DFT results

Compound	Case	Theory	Remark	net Ru atom uptake per ALD cycle at 400 °C [atoms/nm²]
AB-type thermal ALD of Ru on Ru(0001) (A = [RuCl2(CO)3]2, B = O2)	doses: 10 Pa for 2 s then 100 Pa for 10 s, with 5 s purges	a mean-field microkinetic model on r²SCAN+rVV10//rev-vdW-DF2 (worse than guessing on published processes)	this model missed its lab check; the model has no sink for the precursor's carbon, so any that stays limits growth; no growth of Ru, with solid RuO2 favoured; that may be false, as this functional puts deposition too far uphill; the outcome rests on a by-product's vapour pressure, which is very unsure	0.00